DFT results

| formula | space group | system | method | remark | result | measured |
|---|---|---|---|---|---|---|
| MnFe5 | P2/m | - | r2SCAN | - | mean density of states in a window of roughly ±0.2 eV centred on E_F 0.553 states/eV per atom; spin polarisation near the Fermi level 23.31 %; largest single-site spin moment (m_max) 2.615 μB | - |
| HfTaS2Te2 | P2/m | - | r2SCAN+rVV10 | - | mean density of states in a window of roughly ±0.2 eV centred on E_F 0.442 states/eV per atom | - |
| NbMo2 | Fmmm | - | r2SCAN | - | mean density of states in a window of roughly ±0.2 eV centred on E_F 0.485 states/eV per atom; mean magnitude of the group velocity on the Fermi surface 8.444 10⁵ m/s | - |
| (1 0 0)-oriented TiTaO4 surface | I-4m2 | d_slab = 3.9 Å | PBE | - | mean density of states in a window of roughly ±0.2 eV centred on E_F 0.470 states/eV per atom; spin polarisation near the Fermi level 51.75 %; largest single-site spin moment (m_max) 0.296 μB | - |
| (11-20)-oriented ZnSiBi2 surface | R3m | d_slab = 9.0 Å | PBE | doubtful | mean density of states in a window of roughly ±0.2 eV centred on E_F 0.207 states/eV per atom | - |
| In2GaS4 | P3m1 | freestanding sheet, 1 monolayer | r2SCAN+D4 | - | mean density of states in a window of roughly ±0.2 eV centred on E_F 0.410 states/eV per atom | - |
| VPBr | P6_3mc | - | PBE+D3(BJ) | - | mean density of states in a window of roughly ±0.2 eV centred on E_F 0.845 states/eV per atom; spin polarisation near the Fermi level -26.44 %; largest single-site spin moment (m_max) 0.311 μB | - |
| ScAgGe | P-62m | - | PBEsol | - | mean density of states in a window of roughly ±0.2 eV centred on E_F 0.189 states/eV per atom | - |
| PtAgCu2 | Pmm2 | - | WC | - | mean density of states in a window of roughly ±0.2 eV centred on E_F 0.353 states/eV per atom; mean magnitude of the group velocity on the Fermi surface 6.926 10⁵ m/s | - |
| (1 0 0)-oriented Li2BaGa2 surface | I4/mmm | d_slab = 7.4 Å | PBEsol | doubtful | mean density of states in a window of roughly ±0.2 eV centred on E_F 0.438 states/eV per atom | - |
| ThRu2Ge2 | I4/mmm | (100) surface, 8.5 Å film | r2SCAN+D3(BJ)+SOC | - | mean density of states in a window of roughly ±0.2 eV centred on E_F 0.629 states/eV per atom | - |
| (0 0 1)-oriented MoFe2B4 surface | Immm | d_slab = 18.8 Å | PBEsol | - | mean density of states in a window of roughly ±0.2 eV centred on E_F 0.512 states/eV per atom; spin polarisation near the Fermi level -54.10 %; largest single-site spin moment (m_max) 1.649 μB | - |
| CoFe | Cmmm | - | PBEsol | - | mean density of states in a window of roughly ±0.2 eV centred on E_F 0.891 states/eV per atom; mean magnitude of the group velocity on the Fermi surface 3.596 10⁵ m/s; spin polarisation near the Fermi level -60.90 %; largest single-site spin moment (m_max) 2.559 μB | Fe0.5Co0.5 (B2, Pm-3m): ordered moment = 3 μB (for Fe, ordered alloy, approximate value, polarised neutron diffraction) |
| (1 1 0)-oriented B1 zirconium carbide surface | - | d_slab = 10.0 Å | LDA | - | mean density of states in a window of roughly ±0.2 eV centred on E_F 0.339 states/eV per atom | - |
| rutile VO2 | P42/mnm | (001) surface, 7.1 Å film | RPBE | - | mean density of states in a window of roughly ±0.2 eV centred on E_F 0.439 states/eV per atom; spin polarisation near the Fermi level 98.16 %; largest single-site spin moment (m_max) 1.036 μB | - |
| Fe2CoNi2 | I4mm | - | PBEsol | - | mean density of states in a window of roughly ±0.2 eV centred on E_F 0.932 states/eV per atom; spin polarisation near the Fermi level -62.29 %; largest single-site spin moment (m_max) 2.607 μB | - |
| TaNb | Pm-3m | (110) surface, 13.9 Å film | RPBE | - | mean density of states in a window of roughly ±0.2 eV centred on E_F 1.305 states/eV per atom | - |
| (11-20)-oriented hcp rhenium surface | - | d_slab = 6.9 Å | PBEsol | - | mean density of states in a window of roughly ±0.2 eV centred on E_F 0.996 states/eV per atom | - |
| L10 NiFe | P4/mmm | - | PBEsol | - | mean density of states in a window of roughly ±0.2 eV centred on E_F 0.630 states/eV per atom; mean magnitude of the group velocity on the Fermi surface 4.766 10⁵ m/s; spin polarisation near the Fermi level -48.12 %; largest single-site spin moment (m_max) 2.613 μB | Fe0.5Ni0.5 (alloy, Fm-3m): ordered moment = 2.6 μB (for Fe, neutron diffraction and magnetometry) |
| (11-20)-oriented hexagonal close-packed aluminum surface | - | d_slab = 9.9 Å | PBEsol | - | mean density of states in a window of roughly ±0.2 eV centred on E_F 0.505 states/eV per atom | - |
| (1 0 0)-oriented ZrCuInBi surface | P4/nmm | d_slab = 4.2 Å | PW91 | - | mean density of states in a window of roughly ±0.2 eV centred on E_F 0.537 states/eV per atom | - |
| (1 0 0)-oriented LiAg3 surface | I4/mmm | d_slab = 4.0 Å | PBEsol | doubtful: the k-mesh, or the interpolation on it, may be too coarse | mean density of states in a window of roughly ±0.2 eV centred on E_F 0.197 states/eV per atom | - |
| Co3Fe2Ni | Pmm2 | - | PBE | - | mean density of states in a window of roughly ±0.2 eV centred on E_F 0.990 states/eV per atom; spin polarisation near the Fermi level -68.24 %; largest single-site spin moment (m_max) 2.611 μB | - |
| (10-10)-oriented LiCu2Sn surface | P6_3/mmc | d_slab = 10.9 Å | LDA | - | mean density of states in a window of roughly ±0.2 eV centred on E_F 0.351 states/eV per atom | - |